Ir(cod)Cp adsorbed on Ir(211) precovered with 5.5 H per nm², 1.82 nm² cell, cod: 1,5-cyclooctadiene | rev-vdW-DF2 | total net Bader charge summed over the adsorbate atoms 0.27 e | ΔΦ_ads -1.24 eV | highest harmonic vibrational frequency of the adsorbate 3106 cm^-1